Calculated properties

[HSE06] tetragonal hafnium tantalum tungsten oxide (HfTa2WO10) in P4, no. 75, at 10 GPa: calculated smallest direct gap = 3.405 eV, median energy of the optical transitions = 9.677 eV
[N12-SX] Rb2LaYO4 in P2/m: calculated smallest direct gap = 4.629 eV
[HSE06] monoclinic HgZn3SSe3 in Cm, no. 8, ε_biax = +2.4% in the (001) plane: calculated smallest direct gap = 1.571 eV
[PBEsol] wurtzite ZnS in P63mc, no. 186, input structure: wurtzite (B4): calculated smallest direct gap = 2.155 eV; vs experiment: band gap = 3.91 eV (2H, 2 K, gap at Gamma)